Calculations on As_N (site 2 of 4) in Ga7N4P3 in Cm, #8 (1 of 12 replaced) with r2SCAN yield a calculated HOMO-LUMO energy gap ΔE_HL of 0.000 eV.
Calculations on Mg_Pb in pyrite-type PbO2 in Pa-3, #205 (Mg doping level: 25%) with HSE06 yield a calculated HOMO-LUMO energy gap ΔE_HL of 0.000 eV, a net spin magnetic moment per cell of 2 μB and a highest spin moment of any atom of 0.312 μB.
With HISS+SOC, we obtain for In4NPAs2 in Pm, #6 a calculated HOMO-LUMO energy gap ΔE_HL of 0.088 eV.
With WC, we obtain for Cl_O (5-fold site) in CdZnSnO4 in Pmma, #51 (Cl doping level: 6.25%) a calculated HOMO-LUMO energy gap ΔE_HL of 0.000 eV.